Simulation summary

Bromine substituting for sulfur (Br_S) (next to 3 Mo) in MoS2Se6W3 (P3m1) (25% Br doping) was studied in r2SCAN+D3(BJ), where its cell length a equals 3.271 angstrom, its c equals 26.05 angstrom, its average bond length at the dopant site (3 nearest neighbors) equals 2.694 angstrom and its relative change in volume per atom equals 1.384 %. Within HSE, a (11-20) slab of AlCuZr (P-6m2) (4.2 Å thick layer) is found to have a N(E) within ~0.4 eV of E_F of 0.781 states/eV per atom. Within LDA, a nanosheet of Mn2S6Ti (C2/m) (1L nanosheet) is found to have a work function Φ of 6.05 eV. Within r²SCAN, a neutral silver antisite on the palladium site (Ag_Pd) (site 4 of 4) in Ag2Pd9Pt (P4/mmm) (24-atom simulation cell) is found to have a N(E) within ~0.4 eV of E_F of 1.180 states/eV per atom. Lead substituting for bismuth (Pb_Bi) in AsBiZr2 (P63/mmc) (substitution level 1/8) was studied in GGA-PBEsol, where its N(E) within ~0.4 eV of E_F equals 0.426 states/eV per atom. A neutral copper antisite on the gold site (Cu_Au) (next to 2 Cu and 6 Sn) in Au2CuSn3 (P312) (vs. pure elements, 36 atoms/cell) was studied in r²SCAN, where its formation enthalpy equals 0.28 eV. SiGe3S4 (C2) was studied in LDA (remark: doubtful: it includes the strain energy of another functional's geometry), where its E_form equals -0.31 eV/atom. Al3Ni4Pd (P4/mmm) was studied in HSE, where its N(E) within ~0.4 eV of E_F equals 0.276 states/eV per atom. A neutral tellurium vacancy (V_Te) (site 1 of 2) in As2GeSc6Te3 (P-1) (36-atom simulation cell) was studied in r²SCAN, where its average outward displacement of the defect's nearest neighbors equals 0.004 angstrom and its largest displacement of a host atom equals 0.047 angstrom. The (100) surface of Ni2HfGe2 (P4/nmm) (7.5 Å film) was studied in LDA (remark: doubtful: it includes the strain energy of another functional's geometry), where its surface energy per unit area equals 1.88 J/m2. TaW5 (C2/m) was studied in PET-MAD-S 1.6 (machine-learned potential), where its E_form equals -0.05 eV/atom. Pb5S4Se (I4/m) was studied in PET-MAD-S 1.6 (machine-learned potential), where its E_form equals -0.70 eV/atom. Cobalt substituting for titanium (Co_Ti) in L12 Al3Ti (Pm-3m) (substitution level 1/8) was studied in LDA (remark: doubtful: it includes the strain energy of another functional's geometry), where its substitution energy equals 1.08 eV. Within HSEsol, a nanosheet of AgCrFO3 (C2/m) (2 monolayers) is found to have an electron affinity χ of 5.55 eV. Within DD-RSH-CAM, Cs2PtCl4 (P4/mmm) is found to have a computed largest E_g near the Fermi energy of 6.469 eV and a computed electronic gap between occupied and empty levels of 6.469 eV. Within r2SCAN+rVV10, a neutral Te vacancy in Pt2S2SeTe (P2/m) (24-atom cell) is found to have an average outward displacement of the defect's nearest neighbors of 0.018 angstrom and a largest displacement of a host atom of 0.062 angstrom. Within r2SCAN+SOC, a (100) slab of Al2Sn2Sr3 (Immm) (11.1 Å thick layer) is found to have a N(E) within ~0.2 eV of E_F of 0.708 states/eV per atom. Within PET-OMAD-S (machine-learned potential), CuGeP2 (I-42d) (remark: without LO-TO splitting) is found to have a highest-frequency Γ mode without LO–TO splitting of 360 cm⁻¹. Within r²SCAN, a sheet of AgCrP2S6 (P2/c) (2 layers) (remark: not the ground state) is found to have an average electron effective mass of 1.15 m₀. A (101) slab of AgAl3Mn2 (P4/mmm) (10.7 Å thick layer) was studied in GGA-PBEsol, where its surface energy per unit area equals 1.84 J/m2. F6KRh (R-3m) was studied in GGA-PBEsol, where its E_form equals -1.86 eV/atom. Within r2SCAN+D3(BJ), chlorine substituting for sulfur (Cl_S) (site 5 of 7) in S7SeTaW3 (Pm) (substitution level 1/28) is found to have a cell length a of 5.583 angstrom, a lattice parameter b of 3.223 angstrom, a c of 12.40 angstrom, an average bond length at the dopant site (3 nearest neighbors) of 2.495 angstrom and a relative change in volume per atom of 0.008 %. Within r²SCAN, cadmium substituting for magnesium (Cd_Mg) (site 1 of 2) in Mg4NiSc5 (P4/mmm) (25% Cd doping) is found to have a N(E) within ~0.4 eV of E_F of 0.868 states/eV per atom. Within GGA-PBEsol, a (101) slab of Au5Co (P4/mmm) (11.1 Å thick layer) is found to have a N(E) within ~0.2 eV of E_F of 0.693 states/eV per atom, a spin polarization around the Fermi energy of -49.63 % and a max. atomic spin moment m_s of 1.907 Bohr magnetons. AlPdSr2 (R3m) was studied in GGA-PBEsol (remark: without LO-TO splitting), where its highest-frequency Γ mode without LO–TO splitting equals 279 cm⁻¹. A neutral platinum vacancy (V_Pt) (10-fold site) in Pt5SbSn (P4/mmm) (vs. pure elements, 28 atoms/cell) was studied in MACE-MPA-0 (machine-learned potential), where its formation enthalpy equals 0.72 eV. Within PET-OMat-S (machine-learned potential), Pb substituting for As (next to 3 Hf and 3 Ta) in HfTa3C2As2 (P3m1) (1 in 8) is found to have a substitution energy of 2.68 eV. Cl6Cs2Se (Fm-3m) was studied in HSE, where its computed min. direct gap equals 3.694 eV. A neutral scandium vacancy (V_Sc) in OSc3Zr (Pm-3m) (40-atom simulation cell) was studied in LDA, where its N(E) within ~0.4 eV of E_F equals 1.304 states/eV per atom. Within r²SCAN, a neutral aluminum vacancy (V_Al) (site 1 of 2) in Al3As5B2 (I-4m2) (50-atom simulation cell) is found to have an average outward displacement of the defect's nearest neighbors of -0.251 angstrom and a largest displacement of a host atom of 0.347 angstrom. Within HSE, tellurium substituting for bismuth (Te_Bi) in BiIn (P4/nmm) (substitution level 1/16) (remark: doubtful: it relaxed to a cell whose proportions differ from the given one's by over 8%) is found to have a substitution energy of -0.57 eV. Within TASK, a (11-20) slab of AsS2Y3 (P-3m1) (9.8 Å thick layer) is found to have a N(E) within ~0.2 eV of E_F of 0.497 states/eV per atom.